DFT results

When an interstitial Ru atom in cubic GaAl3P4 [P-43m] (ordered alloy) is calculated with DFT (r2SCAN), the Bader charge of the Ru atom (defect charge +2) is -0.11 e, the Bader charge of the Ru atom (defect charge +1) is -0.26 e, the Bader charge of the Ru atom (defect charge 0) is -0.42 e and the Bader charge of the Ru atom (defect charge -2) is -1.06 e.
We ran DFT (r2SCAN) on a Ru atom occupying a C lattice site in orthorhombic Si2CN4 (silicon carbodiimide nitride) [Aea2] and found that its Bader charge of the Ru atom (defect charge +2) is 1.47 e, its Bader charge of the Ru atom (defect charge +1) is 1.38 e, its Bader charge of the Ru atom (defect charge -1) is 1.21 e, its Bader charge of the Ru atom (defect charge -3) is 1.10 e and its Bader charge of the Ru atom (defect charge -4) is 0.99 e.
When a Ru atom occupying a Zn lattice site in cubic MgZn7Se8 [F-43m] (ordered-alloy cell, site 4b, Se coordination number 4, mean interatomic distance to these Se atoms 2.47 Å) is calculated with DFT (r2SCAN), the Bader charge of the Ru atom (defect charge +2) is 0.59 e, the Bader charge of the Ru atom (defect charge +1) is 0.57 e and the Bader charge of the Ru atom (defect charge -1) is 0.37 e.